Computed values

| formula | space group | functional | remark | magnetic moment [μB per atom] | measured |
|---|---|---|---|---|---|
| FeSiO3 | Pbca | PBEsol | it relaxed far from the starting structure; in its own antiferromagnetic order | 0.0 | - |
| VOCl | Pmmn | revPBE | it relaxed far from the starting structure | 0.7 | - |
| orthorhombic PbFeO(BO$_{3}$) | Pnma | vdW-DF2 | in its own antiferromagnetic order | 0.0 | - |
| Ni3S2 | R32 | vdW-DF2 | - | 0.0 | - |
| Heusler Mn$_{2}$VAl | Fm$\bar{3}$m | r2SCAN+rVV10 | - | 1.0 | saturation moment per atom 0.485 μB (L21, 5 K) |
| TiN | - | PBE+D3 | - | 0.0 | - |
| Ba2CuTeO6 | C2/m | revPBE+D3 | in its own antiferromagnetic order | 0.0 | - |
| monoclinic CoPS$_{3}$ | C2/m | r2SCAN0 | in its own antiferromagnetic order | 0.0 | - |
| FeCr2O4 | Fd-3m | vdW-DF-cx | - | 0.1 | saturation moment per atom 0.11 μB (spinel) |
| orthorhombic NdFeO$_{3}$ | - | BLYP | in its own antiferromagnetic order; 4f moments left out | 0.0 | - |
| orthorhombic MnGeO$_{3}$ | Pbca | optB88-vdW | in its own antiferromagnetic order | 0.0 | - |
| trigonal Cr$_{2}$N | P$\bar{3}$1m | LAK | in its own antiferromagnetic order | 0.0 | - |